With optB88-vdW//rev-vdW-DF2, we obtain for BHOH(a) → BOH(a) + H(a) on the Mo(321) facet (remark: the same calculation in rev-vdW-DF2 missed its lab check) an activation barrier from the adsorbed reactant of 0.21 eV. With r2SCAN+rVV10//rev-vdW-DF2, we obtain for the reaction Ru(dmbd)(CO)3* → Ru(CO)3* + dmbd* on Ru(0001) (dmbd: 2,3-dimethylbutadiene) (remark: the same calculation in rev-vdW-DF2 missed its lab check; a ligand is bound by another atom than usual; the path may rise further; only an estimate, as no saddle converged) an activation barrier from the adsorbed reactant of 1.33 eV.